- gas-phase dissociative ionization e⁻ + HfCpBr → HfBr⁺ + Cp + 2 e⁻: r²SCAN-D4//ωB97X-D3(BJ) (remark: not checked against measurements; a ground state's spin is unsure) thermodynamic threshold energy at 0 K 11.52 eV
- solution-phase reaction H2O + Ga(OH)2(OGaF2(H2O))(H2O) → GaF2(OH)(H2O) + Ga(OH)3(H2O) (H2O solvent), un-ionized molecules at 1 M in pure water, without explicit solvation: ωB97M-V/C-PCM//B3LYP-D4 (remark: checked against only a few measurements) ΔG of reaction (25 °C) 43.4 kJ mol⁻¹
- HfCuGe2 [P4/nmm], r2SCAN structure: GGA-PBEsol mean Fermi velocity v_F 6.25 ×10⁵ m/s
- amorphous Al2O3 with 7.2 OH/nm², reaction O-H* + AlMe2(OiPr) → O-AlMe(OiPr)* + CH4 (AlMe2(OiPr) = isopropoxodimethylaluminium) at a full inhibitor layer of bis(dimethylamino)dimethylsilane (bound by SiMe2(NMe2)2 + H* → SiC4H12N* + C2H7N; 1.8 per nm²), surface cell area 1.11 nm², p = 10 Pa: transition-state theory on ωB97M-V//r²SCAN+rVV10 (remark: not checked against measurements; one patch of a glass that a learned potential made; the slab has a lower form; with estimated vibrations) log10(net TOF / s⁻¹) at 150 °C, without competing reactions 1.1, log10(net TOF / s⁻¹) at 250 °C, without competing reactions 3.3, log10(net TOF / s⁻¹) at 350 °C, without competing reactions 3.5
- cyclic adsorbate cyclo[CH2CH2CH2CH2CHCH] on a Mo(321) slab: rev-vdW-DF2 shortest C–Mo bond length between adsorbate and surface 2.17 Å, shortest H–Mo bond length between adsorbate and surface 2.14 Å, longest C-C bond length in the adsorbate 1.53 Å, d_C–H of the adsorbed species 1.15 Å
- the reaction CH3C(CH2)(CH3)NH2* → CH3C(CH)(CH3)NH2* + H* on Ru(0001): r²SCAN+rVV10//rev-vdW-DF2 (remark: not checked against measurements) surface reaction energy ΔE, each adsorbate in its own cell -0.37 eV
- amorphous HfO2 with 6.7 OH/nm², reaction Hf(NMe2)4 → HfC8H24N4(H)* (in which the surface's O-H bond parts, with what it took from the surface in brackets; Hf(NMe2)4 = tetrakis(dimethylamido)hafnium) at a full inhibitor layer of (dimethylamino)trimethylsilane (bound by SiMe3(NMe2) + H* → SiC3H9* + C2H7N; 2.5 per nm²), slab cell with a surface area of 1.19 nm²: r²SCAN+rVV10 (remark: one patch of a glass that a learned potential made) partial charge of the reacting O atom at the transition state from Bader analysis -1.32 e, partial charge of the reacting H atom at the transition state from Bader analysis 0.57 e, partial charge of the reacting N atom at the transition state from Bader analysis -1.22 e
- gallium(III) arsenide, gallium-vacancy-assisted migration of gallium-site titanium, path: the lowest for long-range travel, charge -2: r²SCAN E_m 1.85 eV
- B at the coincidence interface of Ru(0001) with O-terminated α-quartz SiO2(0001), most stable site, one solute atom per 0.82 nm², matched at 13:4 surface cells, rotated by 13.9°, SiO2 strained by -0.9% and -0.9%: r²SCAN (remark: an idealized interface, with no sites tried inside the SiO2) closest B-O separation at the solute atom 1.36 Å, QTAIM charge of the B solute 1.59 e, V_Voronoi of the B solute 8.9 Å3
- delta′-Al3Li: RPBE (remark: not checked against measurements) ρ₀λ product (constant mean free path approximation) 8.17 ×10⁻¹⁶ Ω m²
- Si(100)-(2×1) slab with one OH at the same end of every dimer in a row and one H at the opposite end, C atom (in C5H2F6O2; bonded to H and 2 C) of reacted hexafluoroacetylacetone (enol) (inserted into a surface Si-Si bond), adsorbed at a surface density of 0.85 × 10¹⁴ per cm²: r²SCAN+rVV10 (remark: other products may be lower) r(C-H) 1.08 Å, shortest C–C bond 1.33 Å, longest C–C bond length 1.51 Å, z − z(top heavy atom of the adsorbate-free surface) 0.9 Å
- gas-phase dissociation tBuSH → (CH3)2CSH + CH3, parent molecule: tert-butanethiol: PBE0-D3(BJ)//ωB97X-D3(BJ) (remark: not checked against measurements) 0 K bond dissociation energy 3.32 eV
- gas-phase reaction P(NHMe)3 → PH(NHMe)2 + HN=CH2: CCSD(T)//PBE0-D3(BJ) (remark: not checked against measurements) enthalpy of reaction at 298 K 124.1 kJ mol⁻¹
- Al in place of one W atom 1.2 Å below the Si-terminated tetragonal WSi2(112) surface: RPBE on rescaled rev-vdW-DF2 geometries (remark: the same calculation in rev-vdW-DF2 missed its lab check on pure metals) Al-for-W substitution energy vs. solid aluminum and tungsten 2.07 eV, energy of the impurity at this site relative to the same kind of site 5.1 Å deep (negative means more stable here) -0.10 eV
- TiN(100) (clean surface), reaction MoCl5 → MoCl4* + Cl* at a full inhibitor layer of CF3COOH (bound by CF3COOH → C2O2F3* + ½ H2; 5.6 per nm²), surface cell area 1.78 nm², p = 10 Pa: transition-state theory on r²SCAN+rVV10 (remark: not checked against measurements; from a constrained structure, not a true saddle; with estimated vibrations) Arrhenius E_a of the reaction from the adsorbed state at 400 °C 2.30 eV, log10 A (s⁻¹), reaction from the adsorbed state, 400 °C 10.8, lg(k/s⁻¹) for the reaction starting from the adsorbed state, 400 °C -6.5, log10 of the reaction probability at 400 °C -21.7
- wurtzite GaN with compensating vacancies on 2.08% of the cation sites and compensating vacancies on 2.08% of the N sites, stress-free, Ga47N47 cell, single domain: r²SCAN+rVV10 (remark: not checked against measurements) e33 piezoelectric coefficient 0.76 C/m2, e31 piezoelectric coefficient -0.49 C/m2, e15 piezoelectric coefficient -0.31 C/m2, thin-film piezoelectric stress constant e31,f (clamped) -0.68 C/m2
- hydroxylated monoclinic ZrO2(-111), with 4.5 bridging OH per nm², reaction Ru(tmm)(CO)3 → Ru(tmm)(CO)2* + CO (Ru(tmm)(CO)3 = tricarbonyl(trimethylenemethane)ruthenium) at a full inhibitor layer of (dimethylamino)trimethylsilane (bound by SiMe3(NMe2) + H* → SiC3H9* + C2H7N; 3.0 per nm²), less one molecule per cell,, 1.33 nm² cell, gas at 10 Pa: transition-state theory on HSE06-D3(BJ)//r²SCAN+rVV10 (remark: not checked against measurements; an unconfirmed saddle; with estimated vibrations) Arrhenius E_a of the reaction from the adsorbed state at 250 °C 1.93 eV, lg(k/s⁻¹) for the reaction starting from the adsorbed state, 250 °C -5.9, log10(k_−1/s⁻¹) for the reverse step at 250 °C 9.6, log10 of the reaction probability at 250 °C -15.2
- α-cristobalite SiO2(101) with 4.9 single silanols per nm², band of the O-H stretch of weakly hydrogen-bonded OH bonded to Hf and Si (one mode per cell) at the reacting site after the step Hf-O-H* + ZrCl4 → Hf-O-ZrCl3* + HCl (earlier: HfCl4 binds at O-H and loses Cl as HCl, then H2O replaces the grafted group's Cl with OH, releasing HCl (three times)), 1.6 nm² cell: r²SCAN+rVV10 (remark: the product may have lower forms) average length of the bonds undergoing the stretching vibration 0.978 Å, bond-parallel Cartesian force constant k_∥ between the two bonded atoms 43.1 eV/Å², H-bond contact distance between H and O 2.31 Å
- parallel-aligned InSe homobilayer halfway along the AbbA BccB to AbbA CaaC switching pathway, under -1% biaxial strain, stacking listed bottom to top, anions in uppercase: HSE06-D3(BJ) on r²SCAN+rVV10 geometries (remark: not checked against measurements; sensitive to the layer spacing, which this method didn't relax) total energy minus that of the AbbA BccB stacking sequence 27.87 meV per unit cell
- Ti-alloyed polar Pca2₁ ZrO2 with Ti on 6.25% of cation sites, (111)-oriented film at +3% biaxial strain, single Zr30Ti2O64 special quasirandom structure: LDA (remark: not checked against measurements; the polar phase is strongly distorted) unit-cell dimension a 5.276 Å, unit-cell parameter b 5.056 Å, cell length c 5.053 Å
- Sn(NMe2)4 adsorbed on 4H-SiC(0001), with one OH on each top Si atom, adsorbed as the whole molecule, 1.02 per square nanometre: r²SCAN+rVV10 (remark: not checked against measurements; an idealized termination) adsorption energy (negative if bound) -0.89 eV
- clean Co(0001), HfCl4 adsorbed on a full inhibitor layer of 3-hexyne (bound by hexyne → C6H9* + ½ H2; 3.4 per nm²), less one molecule per cell,, surface cell area 1.47 nm², p = 10 Pa: transition-state theory on r²SCAN+rVV10 (remark: not checked against measurements; with estimated vibrations) log10 θ_mol,eq (fractional, non-reactive) at 250 °C -7.1
- the reaction NH3* → NH2* + H* on Ru/Si-terminated CsCl-type RuSi(110): optB88-vdW//rev-vdW-DF2 (remark: not checked against measurements) surface reaction energy ΔE, each adsorbate in its own cell 0.42 eV
- interstitial hydrogen near the interface between amorphous HfO2 and the underlying amorphous In3GaZn2O8, 6.3 Å inside a-In3GaZn2O8 from interface 1, coordinated by 1 O (q = +1) or 2 In (q = -1): HSE (remark: one site in one model; this method missed its lab check) isotropic HFCC (1H) of the atom with the largest spin population, charge state 0 1152.2 MHz